When the reaction O-SiH2(NMe2)* + H2O → O-SiH2(OH)* + HNMe2 (co-reactant's ligand exchange; following O-H* + SiH2(NMe2)2 → O-SiH2(NMe2)* + HNMe2; the grafted Si is bonded to one O of the surface) on α-cristobalite SiO2(101) with 4.9 single silanols per nm² (1.63 nm² cell) is calculated with transition-state theory on HSE06-D3(BJ)//r2SCAN+rVV10 with a ωB97M-V cluster correction (remark: r2SCAN+rVV10 missed its lab check on barriers), the base-10 logarithm of the forward reaction rate (s⁻¹ per vacant site) for the gaseous reactant at 1 Torr and 100 °C is -0.3, the base-10 logarithm of the forward reaction rate (s⁻¹ per vacant site) for the gaseous reactant at 1 Torr and 200 °C is -0.1, the base-10 logarithm of the forward reaction rate (s⁻¹ per vacant site) for the gaseous reactant at 1 Torr and 300 °C is 0.1, the base-10 logarithm of the forward reaction rate (s⁻¹ per vacant site) for the gaseous reactant at 1 Torr and 400 °C is 0.2, the log_10 k(100 °C) for barrier crossing by the adsorbed reactant (k in s⁻¹) is 2.1 and the log_10 k(200 °C) for barrier crossing by the adsorbed reactant (k in s⁻¹) is 4.0.
When the etch step (*N)2(*NH)Si(SH) + HCl(g) → (*N)2(*NH)SiCl + H2S(g) (HCl replacing SH) on β-Si3N4(0001) with 6.0 NH2 and 6.0 NH per nm² (1.50 nm² cell) is calculated with transition-state theory on rev-vdW-DF2//r2SCAN+rVV10 (remark: r2SCAN+rVV10 missed its lab check on barriers; a higher saddle may lie on the way; a lower path may exist; the saddle may be that of another motion), the base-10 logarithm of the reaction rate in s⁻¹ per unoccupied site, starting from the gaseous reactant at 1 Torr and 250 °C is -7.7 and the base-10 logarithm of the reaction rate in s⁻¹ per unoccupied site, starting from the gaseous reactant at 1 Torr and 600 °C is -3.1.
When the etch step (*Ge)2(*GeH)Ge(OCH3) + H2O(g) → (*Ge)2Ge(OCH3)(OH) + *GeH2 (H2O breaking the Ge-Ge dimer bond) on Ge(100)(2×1) with two H atoms per dimer (one on each Ge) (periodic slab with a lateral area of 1.28 nm²) is calculated with transition-state theory on HSE06-D3(BJ)//r2SCAN+rVV10 with a ωB97M-V cluster correction (remark: r2SCAN+rVV10 missed its lab check on barriers), the base-10 logarithm of the reaction rate in s⁻¹ per unoccupied site, starting from the gaseous reactant at 1 Torr and 25 °C is -14.5, the base-10 logarithm of the reaction rate in s⁻¹ per unoccupied site, starting from the gaseous reactant at 1 Torr and 250 °C is -7.1, the base-10 logarithm of the reaction rate in s⁻¹ per unoccupied site, starting from the gaseous reactant at 1 Torr and 600 °C is -3.0, the log10 of the forward rate constant (s⁻¹) at 25 °C, starting from the adsorbed reactant is -10.7, the log10 of the forward rate constant (s⁻¹) at 250 °C, starting from the adsorbed reactant is -0.9 and the log10 of the forward rate constant (s⁻¹) at 600 °C, starting from the adsorbed reactant is 4.3.
We ran transition-state theory on RPBE//r2SCAN+rVV10 on the etch step Cl2(g) → Cl (on a further Si and a further Si) + Cl (on the site's own Si), with the surface's Si-Si parted (the first reaction of Cl2 near the Si-Si back bond of (*Si)2SiF2; once the site has reacted with 1 F2) on Si(100)(2×1) with two F atoms per dimer (one on each Si) (periodic slab with a lateral area of 1.18 nm²) (remark: r2SCAN+rVV10 missed its lab check on barriers; a lower path may exist; another bond may react more easily) and found that its base-10 logarithm of the reaction rate in s⁻¹ per unoccupied site, starting from the gaseous reactant at 1 Torr and 25 °C is -14.2, its base-10 logarithm of the reaction rate in s⁻¹ per unoccupied site, starting from the gaseous reactant at 1 Torr and 250 °C is -7.2 and its base-10 logarithm of the reaction rate in s⁻¹ per unoccupied site, starting from the gaseous reactant at 1 Torr and 600 °C is -3.3.